First-principles data

Formula & Symmetry & Case & Method & Remark & Result \\
\hline
Co2Si3W & P-4m2, #115 & niobium-for-tungsten substitution (Nb_W), 1 of 4 replaced & rSCAN & doubtful: it includes the strain energy of another functional's geometry & ΔE_sub -0.69 eV \\
InLa2Zn & P4/mmm, #123 & - & HSE12 & - & calculated band gap Eg 0.00 eV \\
HfSSe & Cm, #8 & sheet, layer count 1 & vdW-DF3-opt2 & - & enthalpy of formation -1.48 eV atom⁻¹ \\
GeO4Ti & Pmmm, #47 & - & LAK & - & me* 0.75 m_0 \\
Au3La2Zn6 & P31m, #157 & neutral lanthanum vacancy (V_La), simulation box of 33 atoms & r2SCAN meta-GGA & - & avg. 1NN radial relaxation around the defect (+ outward, − inward) -0.046 angstrom; largest displacement magnitude among host-lattice atoms 0.216 angstrom \\
Pt8Ti & I4/mmm, #139 & lithium-for-platinum substitution (Li_Pt) (next to 11 Pt and 1 Ti), x_Li = 12.5% & DFT-LDA & - & electronic DOS in a window of about ±0.4 eV centered on the Fermi energy 0.725 states/eV per atom \\
K3BP2 & C2/c & (110) surface, 18.5 Å film & HISS & - & calculated direct gap Eg,dir 2.325 eV \\
ordered InCuHfSe0.5S2.5 & Pm, #6 & - & DFT (PBEsol) & doubtful: the gap is so narrow that the bands may be inverted & me* 0.63 m_0 \\
AgBa2O3 & Immm, #71 & chlorine-for-oxygen substitution (Cl_O) (next to 2 Ag), 1 of 15 replaced & r2SCAN meta-GGA & - & lattice parameter a 3.836 angstrom; unit cell dimension b 4.482 angstrom; average of the 2 shortest interatomic distances from the doping site 2.543 angstrom; lattice volume change on a per-atom basis 6.281 % \\
Pt3Al & I4/mcm & Cr substituting for Al, 1 in 8 & r2SCAN meta-GGA & - & ΔE_sub 2.10 eV \\
barium orthovanadate & R-3m, #166 & hydrogen-for-oxygen substitution (H_O) (5-fold site), 1 of 16 replaced & HSE06 hybrid DFT & - & ΔE_sub 4.33 eV \\
Mg14SbSi & P-6m2, #187 & neutral nitrogen interstitial (N_i), 32-site supercell, all Δμ = 0 relative to the elemental phases & r2SCAN+rVV10 & doubtful: it includes the strain energy of another functional's geometry & defect formation enthalpy ΔHf -1.98 eV \\